With SevenNet-l3i5+D3(BJ) (machine-learned potential), we obtain for orthorhombic Ca8Bi3AsO2 (space group Amm2, orthorhombic) a shear modulus (VRH average) of 16.01 GPa, an isotropic Young's modulus in the Voigt–Reuss–Hill (VRH) scheme of 43.23 GPa, a largest normal-mode wavenumber at the simulation cell's Brillouin-zone center of 390.5 cm-1, an enthalpy of mixing ΔH_mix from the I4/mmm end members Ca4Bi2O and Ca4As2O of 8.357 meV per atom, a Poisson's ratio from the Hill-averaged bulk and shear moduli of 0.350 and a speed of sound (longitudinal, polycrystalline) of 3.739 km/s.
Calculations on tetragonal ordered Sn0.5Ge0.5Te2 (space group I-4, tetragonal) with PET-MAD-S 1.6+D3(BJ) (machine-learned potential) yield a shear modulus (VRH average) of 11.78 GPa, an isotropic Young's modulus in the Voigt–Reuss–Hill (VRH) scheme of 29.34 GPa, a second-order elastic constant C11 of 28.59 GPa, a second-order elastic constant C12 of 7.35 GPa, a second-order elastic constant C13 of 19.47 GPa and a second-order elastic constant C33 of 35.92 GPa.
Calculations on monoclinic Sc2InGa4AlAs8 (space group Pm, monoclinic) with PET-OMat-S (machine-learned potential) yield a shear modulus (VRH average) of 20.42 GPa, an isotropic Young's modulus in the Voigt–Reuss–Hill (VRH) scheme of 54.50 GPa, a largest normal-mode wavenumber at the simulation cell's Brillouin-zone center of 334.6 cm-1, an enthalpy of mixing ΔH_mix from the Pm end members In3Ga4AlAs8 and Sc3Ga4AlAs8 of 6.304 meV per atom, a Poisson's ratio from the Hill-averaged bulk and shear moduli of 0.335 and a speed of sound (longitudinal, polycrystalline) of 4.293 km/s.
With MACE-MPA-0+D3(BJ) (machine-learned potential), we obtain for M'-LuTaO4 (space group P2/c, monoclinic) a shear modulus (VRH average) of 61.56 GPa, an isotropic Young's modulus in the Voigt–Reuss–Hill (VRH) scheme of 159.1 GPa, a Poisson's ratio from the Hill-averaged bulk and shear moduli of 0.292, a speed of sound (longitudinal, polycrystalline) of 4.609 km/s, an isotropic aggregate VS of 2.499 km/s and a Debye temperature ΘD from the average sound velocity of 364.8 K.
Calculations on Ge6As4SbP (space group Cm) with PET-OMat-S+D3(BJ) (machine-learned potential) yield a shear modulus (VRH average) of 26.92 GPa, an isotropic Young's modulus in the Voigt–Reuss–Hill (VRH) scheme of 64.89 GPa, a largest normal-mode wavenumber at the simulation cell's Brillouin-zone center of 345.8 cm-1, an enthalpy of mixing ΔH_mix from the C2/m end members Ge3As2P and Ge3As2Sb of 5.862 meV per atom and a Poisson's ratio from the Hill-averaged bulk and shear moduli of 0.205.
With DFT-r2SCAN, we obtain for tetragonal Ga2GeSe (space group I-42d, tetragonal) a shear modulus (VRH average) of 35.82 GPa, an isotropic Young's modulus in the Voigt–Reuss–Hill (VRH) scheme of 89.61 GPa, a second-order elastic constant C11 of 91.30 GPa, a second-order elastic constant C12 of 45.82 GPa, a second-order elastic constant C13 of 41.99 GPa and a second-order elastic constant C33 of 97.42 GPa.
With PET-OMat-S (machine-learned potential), we obtain for Mg3BeC4N8 (space group I222) a shear modulus (VRH average) of 18.87 GPa, an isotropic Young's modulus in the Voigt–Reuss–Hill (VRH) scheme of 52.37 GPa, a largest normal-mode wavenumber at the simulation cell's Brillouin-zone center of 2166 cm-1, an enthalpy of mixing ΔH_mix from the I-4m2 end members BeCN2 and MgCN2 of -4.792 meV per atom, a Poisson's ratio from the Hill-averaged bulk and shear moduli of 0.388 and a speed of sound (longitudinal, polycrystalline) of 7.282 km/s.
With r2SCAN+D3(BJ), we obtain for triclinic Li2IrI3Br3 (space group P1, triclinic) a shear modulus (VRH average) of 6.76 GPa, an isotropic Young's modulus in the Voigt–Reuss–Hill (VRH) scheme of 17.98 GPa and a Poisson's ratio from the Hill-averaged bulk and shear moduli of 0.330.